{"compound": "CoSi2(111) without adsorbates, its outer trilayer consisting of one Co plane between two Si planes", "system": "surface Co atom (bonded to 7 Si, and to Ta of the adsorbate; 0.2 Å below the adsorbate-free surface's top heavy atom) beside reacted Ta(NMe2)5 (split into C8H24N4Ta (on Co and Si) and C2H6N (on Si)), surface coverage 0.91 nm⁻²", "method": "RPBE ΔSCF on r2SCAN+rVV10 geometries", "remark": "its lab check passed, but had no case like this; other products may be lower", "core-level Co 2p3/2 binding-energy shift (relative to the substrate's own line) [eV]": -0.04}
{"compound": "clean Co(0001) surface", "system": "surface Co atom (bonded to 9 Co, and to C of the adsorbate; level with the adsorbate-free surface's top heavy atom; one of 6 alike) beside reacted GaMe3 (split into CH3Ga (on Co) and 2 × CH3 (on Co)), surface coverage 1.19 nm⁻²", "method": "r2SCAN ΔSCF on r2SCAN+rVV10 geometries", "remark": "its lab check passed, but had no case like this; other products may be lower; about the mean of a spin-split line", "core-level Co 2p3/2 binding-energy shift (relative to the substrate's own line) [eV]": -0.05, "initial-state part of the Co 2p3/2 shift (relative to the substrate's own line) [eV]": -0.08, "final-state (screening) part of the Co 2p3/2 shift (relative to the substrate's own line) [eV]": 0.03}